DFT-PBEsol run on MgZn₃O₄ (Pmm2, no. 25), ε_biax = -2% in the (001) plane finished: E_strained − E_unstrained = 3.174 meV atom⁻¹, ⟨σ∥⟩ (tension positive) = -2.120 GPa
MACE-MPA-0 (machine-learned potential) run on V₄Ni₄SnSi₃ (P4̄3m, no. 215), ε = -2.4% along [111], all other strain components zero finished: E_strained − E_unstrained = 6.465 meV atom⁻¹, uniaxial stress (tension positive) = -6.099 GPa
DFT-PBE run on Zr₂OsCu (P4/mmm, no. 123), -0.8% strain applied along the [110] axis finished: E_strained − E_unstrained = 0.593 meV atom⁻¹, uniaxial stress (tension positive) = -1.284 GPa
CHGNet 0.3.0 (machine-learned potential) run on GaAl₃N₄ (P4̄m2, no. 115), ε_biax = -3.6% in the (110) plane finished: E_strained − E_unstrained = 15.31 meV atom⁻¹, ⟨σ∥⟩ (tension positive) = -6.337 GPa
PBE+D3 run on strontium cerium oxide (SrCeO₃) (P3m1, no. 156), +2.4% (0001) biaxial strain, out-of-plane dimension fixed finished: E_strained − E_unstrained = 15.10 meV atom⁻¹, ⟨σ∥⟩ (tension positive) = 6.363 GPa
PET-OMAD-S (machine-learned potential) run on Ni₆BSi₂ (P6̄2m, no. 189), ε_biax = -0.8% in the (101̄0) plane finished: E_strained − E_unstrained = 1.195 meV atom⁻¹, ⟨σ∥⟩ (tension positive) = -2.391 GPa
PET-OMat-S (machine-learned potential) run on GeSc₂Se₂Te₂ (I4̄m2, no. 119), +2% (001) biaxial strain, out-of-plane dimension fixed finished: E_strained − E_unstrained = 8.602 meV atom⁻¹, ⟨σ∥⟩ (tension positive) = 2.452 GPa
rigid-ion Morse (force field) run on Zn₂Sn₃O₈ (P6₃mc, no. 186), -3% (0001) biaxial strain, out-of-plane dimension fixed finished: E_strained − E_unstrained = 30.19 meV atom⁻¹, ⟨σ∥⟩ (tension positive) = -14.37 GPa
MEAM (force field) run on MnCoNi₆ (P4/mmm, no. 123), -1.5% strain applied along the [001] axis finished: E_strained − E_unstrained = 1.111 meV atom⁻¹, uniaxial stress (tension positive) = -2.104 GPa
PET-MAD-S 1.6 (machine-learned potential) run on Cu6TaNbTe8 (P-42m), -1.6% biaxial strain in the (110) plane finished: E_strained − E_unstrained = 2.727 meV atom⁻¹, ⟨σ∥⟩ (tension positive) = -1.077 GPa
MACE-MPA-0+D3(BJ) (machine-learned potential) run on In₂Ga₂Se₃Te, ultrathin sheet, +0.75% in-plane biaxial strain finished: E_strained − E_unstrained = 0.880 meV atom⁻¹, average in-plane stress (tensile positive) = 0.541 N/m
SevenNet-l3i5 (machine-learned potential) run on Ba2SrTi3O9 (Cm), +2.25% biaxial strain in the (001) plane, other dimensions held finished: E_strained − E_unstrained = 7.141 meV atom⁻¹, ⟨σ∥⟩ (tension positive) = 3.585 GPa